First-principles data

compound & symmetry & case & method & result \\
\hline
MgCdZn₂Se₃S & No. 8 & - & GW (G0W0@PBEsol) & calculated band gap 2.25 eV \\
Na3POS3 & Cmc21 & neutral P interstitial, 32-atom cell & PBEsol & net spin moment of the cell 1 μB; largest spin moment on one atom 0.231 μB \\
Ta₂V₃Sn & No. 194 & substitutional Ga impurity at the Sn site, 25% Ga doping & r2SCAN & density of states within about 0.4 eV of the Fermi level 1.085 states/eV per atom \\
ZrNi₈ & No. 139 & - & SevenNet-0 (machine-learned potential) & elastic constant C44 85.41 GPa; highest zone-centre vibration of the computed cell 266.3 cm⁻¹; Poisson's ratio (Hill average) 0.343; longitudinal speed of sound in a polycrystal 5.407 km/s; transverse speed of sound in a polycrystal 2.643 km/s; elastic Debye temperature 389.0 K \\